{"compound": "Mn₂CoS₃", "space_group": "P4̄m2, No. 115", "method": "r2SCAN+rVV10", "largest atomic moment [μB]": 4.07, "magnetisation [T]": 0.00, "lead of parallel spins over the best other order [meV per magnetic atom]": -219}
{"compound": "palladium monocarbide", "space_group": "P1̄, No. 2", "method": "r2SCAN+rVV10", "remark": "the magnetic order is undecided", "largest atomic moment [μB]": 0.32, "magnetisation [T]": 0.03, "size of the spin polarisation at Fermi level [%]": 23, "lead of parallel spins over the best other order [meV per magnetic atom]": 0.0}
{"compound": "NiAs-type chromium monotelluride", "space_group": "P6₃/mmc, No. 194", "experiment": "ordered moment = 2.45 μB (NiAs type, for Cr), saturation magnetisation = 0.302 T (298 K)", "method": "r2SCAN+rVV10", "largest atomic moment [μB]": 3.84, "magnetisation [T]": 1.00, "size of the spin polarisation at Fermi level [%]": 100, "lead of parallel spins over the best other order [meV per magnetic atom]": 83.3}
{"compound": "Al₂IrMn", "space_group": "P4/mmm, No. 123", "method": "r²SCAN", "largest atomic moment [μB]": 2.91, "magnetisation [T]": 0.57, "size of the spin polarisation at Fermi level [%]": 24, "lead of parallel spins over the best other order [meV per magnetic atom]": 22}
{"compound": "Zn3Fe2SiS8", "space_group": "Aem2", "method": "r²SCAN", "largest atomic moment [μB]": 3.43, "magnetisation [T]": 0.00, "lead of parallel spins over the best other order [meV per magnetic atom]": -459}
{"compound": "Nb3Cu", "space_group": "Pm-3n", "method": "r²SCAN", "remark": "the magnetic order is undecided", "largest atomic moment [μB]": 0.10, "magnetisation [T]": 0.09, "size of the spin polarisation at Fermi level [%]": 3, "lead of parallel spins over the best other order [meV per magnetic atom]": 1}
{"compound": "Ba2La4Al3Ti2WO18", "space_group": "P-3", "method": "HSE", "largest atomic moment [μB]": 1.31, "lead of parallel spins over the best other order [meV per magnetic atom]": -14}
{"compound": "Cu₅Li₄O₁₀", "space_group": "C2/m, No. 12", "method": "r²SCAN", "largest atomic moment [μB]": 0.30, "magnetisation [T]": 0.00, "lead of parallel spins over the best other order [meV per magnetic atom]": -2}
{"compound": "Nb₂CrLi₂S₆", "space_group": "P3̄m1, No. 164", "method": "r2SCAN+rVV10", "largest atomic moment [μB]": 2.63, "magnetisation [T]": 0.00, "size of the spin polarisation at Fermi level [%]": 0.00, "lead of parallel spins over the best other order [meV per magnetic atom]": -40}
{"compound": "GaCr₄C₂As", "space_group": "P6₃/mmc, No. 194", "method": "r²SCAN", "largest atomic moment [μB]": 1.97, "magnetisation [T]": 0.01, "size of the spin polarisation at Fermi level [%]": 56, "lead of parallel spins over the best other order [meV per magnetic atom]": -118}
{"compound": "Cr₆Al₁₃Li₉O₃₀", "space_group": "P2/m, No. 10", "method": "r2SCAN+U", "largest atomic moment [μB]": 3.00, "magnetisation [T]": 0.53}
{"compound": "strontium molybdate(IV)", "space_group": "C2/c, No. 15", "method": "r²SCAN", "largest atomic moment [μB]": 0.57, "magnetisation [T]": 0.00, "size of the spin polarisation at Fermi level [%]": 0.00}